Computed values

Task: estimate the r²SCAN result for Ge1 Ru3 V2 [Cmmm, #65].
Answer: magnetic moment per atom 0.11 μB/atom

Task: estimate the r²SCAN result for As1 Sc5 Si2 [I4/mcm, #140].
Answer: bulk elastic modulus 89 GPa

Task: estimate the r²SCAN result for Au1 In1 S2 [R-3m, #166].
Answer: modulus of the sulfur nuclear quadrupole coupling e²Qq/h 7.14 MHz and highest S NQR frequency 3.57 MHz

Task: estimate the r²SCAN result for La5Pb3 [P63/mcm].
Answer: magnetic Curie temperature 317 K, MFA critical temperature T_c 512 K, Weiss temperature 450 K and magnon bandwidth 955 meV

Q: What does r2SCAN+rVV10 give for Bi1 Ho3 K4 Te8 [R-3m, #166]?
A: The electron effective mass in the ab plane is 0.58 m_0 and the electron m* (∥ c) is 0.86 m_0.

Task: estimate the r²SCAN result for Ca1 Co2 N1 Sb1 [Cmcm, #63].
Answer: PDOS(E_F) of calcium 3d orbitals per eV per atom of Ca 0.060, PDOS(E_F) of cobalt 3d orbitals per eV per atom of Co 0.38, PDOS(E_F) of antimony 5s orbitals per eV per atom of Sb 0.004, PDOS(E_F) of antimony 5p orbitals per eV per atom of Sb 0.11 and PDOS(E_F) of nitrogen 2p orbitals per eV per atom of N 0.16

Task: estimate the r²SCAN result for La2Ti3O9 [P21].
Answer: effective mass of electrons 2.50 m_0

Task: estimate the r²SCAN result for B2 Ru2 Sr1 [I4/mmm, #139].
Answer: PDOS(E_F) of strontium 4d orbitals per eV per atom of Sr 0.29, PDOS(E_F) of ruthenium 4d orbitals per eV per atom of Ru 0.69 and PDOS(E_F) of boron 2p orbitals per eV per atom of B 0.11

Task: estimate the r2SCAN+rVV10 shifted to the HSE06 gap result for As1 Cl1 Si1 [R3m, #160].
Answer: lowest photon energy with direct absorption coefficient α_dir ≥ 1 μm⁻¹ 3.28 eV, calculated energy difference ΔE (absorption onset minus band gap) 0.61 eV, lowest photon energy with direct absorption coefficient α_dir ≥ 10 μm⁻¹ 3.72 eV, α at 589 nm (direct transitions only) 0.00 per μm and limiting efficiency of a 0.5-micrometre-thick solar cell based on the direct absorption spectrum 1.8 %

Task: estimate the r²SCAN result for Fe1 Hf1 Pt2 [P4/mmm, #123].
Answer: NN Fe–Pt separation 2.79 angstrom and NN Hf–Pt separation 2.79 angstrom

Task: estimate the r²SCAN result for TbZn3 [Pnma].
Answer: Bader volume averaged over Tb sites 17.8 Å^3 and Bader volume averaged over Zn sites 18.1 Å^3

Task: estimate the r²SCAN result for B4 Ni2 Ti1 [Immm, #71].
Answer: formation energy from the elements -0.58 eV atom⁻¹